DFT results

Y2ZnGa in P4/mmm, #123 by DFT-r2SCAN → R at λ = 450 nm 57 %, R at λ = 550 nm 56 %, R at λ = 633 nm 56 %, R at λ = 650 nm 56 %
C17H20O in Cc by r2SCAN+rVV10 → elastic stiffness constant C11 24.1 GPa, elastic stiffness constant C12 10.0 GPa, elastic stiffness constant C13 5.5 GPa, elastic stiffness constant C22 15.4 GPa, elastic stiffness constant C23 8.3 GPa, elastic stiffness constant C33 14.5 GPa
C13H13ClN2O in P-1, #2 by r2SCAN + spin-orbit coupling → spin splitting of the valence band 0.00 meV, α (VB spin splitting) 0.00 eV Å, magnitude of the conduction-band spin splitting 0.00 meV, spin-splitting strength α in the conduction band 0.00 eV Å
C20H16ClNO in P-1, #2 by r2SCAN+rVV10 → conduction-band density-of-states effective mass 4.7 m_0, effective density of states in the conduction band at 300 K 2.5e+20 per cm³, energy separation between the two lowest conduction bands 0.02 eV, mh* 21 m_0, hole DOS effective mass 11 m_0, Nv at 300 K 9.1e+20 per cm³